| compound | case | method | remark | Ti 2p3/2 CEBE (zero at E_F, scale calibrated to one measured line) [eV] | ΔBE of Ti 2p (reference: mean line inside the electrode, defect absent) [eV] |
|---|---|---|---|---|---|
| MIM structure with a monoclinic HfO2(010) dielectric, TiN(001) electrodes and 3.7 × 10¹⁴ cm⁻² of excess O | Ti atom (bonded to 6 N at 1.84 to 2.40 Å; bonded to the added N; 0.3 Å outside the electrode's outer plane) at N on O's site (2.1 Å into the monoclinic HfO2(010) from the electrode's outer plane) in a stack | r²SCAN ΔSCF | atoms' shifts narrowly missed their lab check; one small model of the interface | 455.81 | 0.84 |